First-principles data

When a neutral O vacancy (next to 2 Zr) in Ba2TaZrO6 (P4/mmm) (30-atom cell, from the pure elements) is calculated with optB88-vdW (remark: doubtful: it includes the strain energy of another functional's geometry), the formation energy is 7.03 eV.
When a neutral W-on-Zr antisite in ZrW2 (I41/amd) (under -2.4% of biaxial strain in the (001) plane, 24-atom cell, W-rich) is calculated with PET-OMat-S (machine-learned potential), the formation energy is 1.02 eV.
We ran PBEsol+D3(BJ) on a neutral missing O atom in rutile germanium dioxide (P4$_{2}$/mnm) (24-site supercell, μ_O at the O-rich limit) (remark: doubtful: it includes the strain energy of another functional's geometry) and found that its formation energy is 4.85 eV.
When a neutral missing C atom (next to 3 Ti and 3 V) in trigonal VTi$_{3}$Si$_{2}$C$_{2}$ (P3m1) (32-atom supercell, referenced to the pure elements) is calculated with r2SCAN meta-GGA (remark: doubtful), the formation energy is 2.64 eV.
We ran PBE+D3(BJ) on neutral H in an interstitial position in alpha-lithium aluminate (28-atom supercell, referenced to the pure elements) (remark: doubtful: it includes the strain energy of another functional's geometry) and found that its formation energy is 3.65 eV.
When a neutral Al vacancy (next to 1 As and 3 P) in Al2PAs (P3m1) (36-atom cell, from the pure elements) is calculated with DFT (PBE), the formation energy is 4.69 eV.
When a neutral Zn-on-Sn antisite in Cu2ZnSnS4 (I-42m) (32-atom cell, from the pure elements) is calculated with DFT (PBEsol) (remark: doubtful: it includes the strain energy of another functional's geometry), the formation energy is 0.31 eV.
We ran DFT-LDA on a neutral native N interstitial in trigonal In$_{2}$LaN$_{3}$ (P-3m1) (24-atom supercell, referenced to the pure elements) (remark: doubtful: it includes the strain energy of another functional's geometry) and found that its formation energy is 1.68 eV.
When a neutral Zn vacancy (site 1 of 2) in MgCd2Zn2Te5 (Cm) (30-atom cell, from the pure elements) is calculated with PET-OMat-S (machine-learned potential), the formation energy is 2.25 eV.
When a neutral Te vacancy in PtTe2 (P-3m1) (27-atom cell, Pt-rich) is calculated with DFT (PBE), the formation energy is 0.82 eV.
We ran PBE+D3(BJ) on a neutral Cu-on-Se antisite (site 1 of 3) in La3CuGeSe7 (P63) (24-atom cell, from the pure elements) (remark: doubtful: it includes the strain energy of another functional's geometry) and found that its formation energy is 3.32 eV.
We ran PBEsol+D3(BJ) on neutral As on the Ga site in orthorhombic AlGa$_{2}$As$_{3}$ (Imm2) (30-atom supercell, referenced to the pure elements) (remark: doubtful: it includes the strain energy of another functional's geometry) and found that its formation energy is 1.97 eV.
We ran r2SCAN meta-GGA on a neutral Hf-on-Ti antisite in HfTiN (Pmn21) (24-atom cell, from the pure elements) (remark: doubtful: it includes the strain energy of another functional's geometry) and found that its formation energy is 0.03 eV.
We ran revPBE+D3(BJ) on a neutral As vacancy in In2PAs (P-4m2) (32-atom cell, from the pure elements) (remark: doubtful: it includes the strain energy of another functional's geometry) and found that its formation energy is 2.08 eV.
When a neutral missing Br atom (6-fold site) in tetragonal ordered Cs$_{0.5}$Li$_{0.5}$Br (P4/nmm) (32-atom supercell, referenced to the pure elements) is calculated with PET-OMat-S (machine-learned potential), the formation energy is 3.68 eV.
We ran r2SCAN meta-GGA on the neutral Sn self-interstitial in RbSn2AsBr2 (P-6m2, hexagonal) (24-atom cell, from the pure elements) (remark: doubtful) and found that its formation energy is 0.78 eV.